Br-substituted 2H-WS$_{2}$ (P63/mmc, 2.08% of S replaced, N_Br = 7.7×10²⁰ cm⁻³), non-SOC calculation, bulk layered phase, ordered array of charge-neutral dopants, undoped lattice constants from r2SCAN+rVV10 by r2SCAN on r2SCAN+rVV10 geometries (remark: not checked against measurements; its carriers are neither clearly free nor bound) → energy of the conduction valley at 0.25 of the way from K to H relative to the band edge (undoped host) 0.168 eV, change on doping in the energy of the conduction valley at 0.25 of the way from K to H relative to the band edge 0.108 eV
As-substituted 2H-WSe$_{2}$ (P63/mmc, 2.08% of Se replaced, N_As = 6.7×10²⁰ cm⁻³), non-SOC calculation, bulk layered phase, ordered array of charge-neutral dopants, undoped lattice constants from r2SCAN+rVV10 by r2SCAN on r2SCAN+rVV10 geometries (remark: not checked against measurements) → energy of the conduction valley at 0.25 of the way from K to H relative to the band edge (undoped host) 0.255 eV, change on doping in the energy of the conduction valley at 0.25 of the way from K to H relative to the band edge -0.005 eV, depth of the valence valley at K below the valence band edge (undoped host) 0.225 eV, change on doping in the depth of the valence valley at K below the valence band edge -0.019 eV
2H-MoSe$_{2}$ (space group P63/mmc) doped with 2.0×10²¹ cm⁻³ phosphorus occupying 6.25% of the selenium sites, non-SOC calculation, bulk layered phase, ordered array of charge-neutral dopants, undoped lattice constants from r2SCAN+rVV10 by LAK on r2SCAN+rVV10 geometries (remark: not checked against measurements) → energy of the conduction valley at 0.25 of the way from K to H relative to the band edge (undoped host) 0.172 eV, change on doping in the energy of the conduction valley at 0.25 of the way from K to H relative to the band edge -0.046 eV, depth of the valence valley at K below the valence band edge (undoped host) 0.315 eV, change on doping in the depth of the valence valley at K below the valence band edge 0.322 eV
V-substituted 2H-WS$_{2}$ (P63/mmc, 2% of W replaced, N_V = 3.7×10²⁰ cm⁻³), non-SOC calculation, bulk layered phase, ordered array of charge-neutral dopants, undoped lattice constants from r2SCAN+rVV10 by LAK on r2SCAN+rVV10 geometries (remark: not checked against measurements) → energy of the conduction valley at 0.25 of the way from K to H relative to the band edge (undoped host) 0.163 eV, change on doping in the energy of the conduction valley at 0.25 of the way from K to H relative to the band edge -0.019 eV